With r2SCAN+rVV10, we obtain for a Br atom (bonded to 2 Zn of the surface; accepting an H bond from O) of reacted HBr (split into Br (on Zn) and H (on O)) on fluorinated ZnO(10-10) (wurtzite) with F at 11.9 per nm² (coverage 0.75 × 10¹⁴ cm⁻²) (remark: the surface is metastable, as it has a lower form; other products may be lower) a shortest adsorbate–surface Br–Zn distance of 2.38 Å, a length of the longest bond from bromine to surface zinc of 2.67 Å, a H···A hydrogen-bond length (accepted from O) of 2.56 Å and a height above the topmost non-hydrogen atom of the adsorbate-free surface of 0.0 Å.